We ran r2SCAN ΔSCF on the Hf_Al–Ga_Al center in α-Al₂O₃ (R-3c) (charge +1, atom: Hf with 6 O at 1.98 to 2.11 Å, part of the defect) (remark: such values missed their lab check, which had only other elements; the frozen core may make Hf's shifts 10 to 20% too large) and found that its core-level Hf 4f binding-energy shift (relative to Hf on Al's site at charge +1) is -0.04 eV, its initial-state part of the Hf 4f shift (relative to Hf on Al's site at charge +1) is -0.03 eV and its final-state (screening) part of the Hf 4f shift (relative to Hf on Al's site at charge +1) is -0.01 eV.